Simulation summary

* orthorhombic TiWCN in Pmn21, No. 31: HSEsol density of states N(E) averaged over approximately EF ± 0.2 eV 0.620 states/eV per atom
* cubic NbWMo2 in F-43m, No. 216: HSE lowest zone-center optical phonon frequency (negative if imaginary) 193.4 1/cm
* tetragonal Mg4Rh4PbSi3 in I4mm, No. 107: OFR2 density of states N(E) averaged over approximately EF ± 0.4 eV 0.429 states/eV per atom
* orthorhombic BaPtAu4 in Cmmm, No. 65: r2SCAN+D3(BJ)-ATM average volume per atom 21.3 Å³ per atom